Calculated properties

| compound | space group | method | remark | formation energy per atom [eV atom⁻¹] |
|---|---|---|---|---|
| AgCaGa2Si | Imm2, orthorhombic | mBEEF | doubtful: it includes the strain energy of another functional's geometry | -0.34 |
| BeTe3Zn2 | Imm2, orthorhombic | AM05 | doubtful: it includes the strain energy of another functional's geometry | -0.37 |
| Rh2SnY | I4/mmm, tetragonal | HSE06 | - | -1.02 |
| CaNiO2 | Cmcm, orthorhombic | MS1 | doubtful: it includes the strain energy of another functional's geometry | -2.01 |
| K2O4PTl | I-42m, tetragonal | r2SCAN | - | -2.07 |
| Ca2Au2PSb | P3m1 | WC | - | -0.81 |
| PtNiGeSi | Pmc21 | SevenNet-0 (machine-learned potential) | - | -0.48 |
| P3Si2Sn | P1, triclinic | r2SCAN+rVV10 | - | -0.09 |
| Hf3In2Zn2Zr | I4mm, tetragonal | PET-OMAD-S (machine-learned potential) | - | -0.26 |
| SnGe3S4 | P3m1 | LDA | - | -0.30 |
| Au2In2Se3Te | C2, monoclinic | PBEsol | - | -0.24 |
| Co3GeY2 | R-3m, rhombohedral | WC | doubtful: it includes the strain energy of another functional's geometry | -0.37 |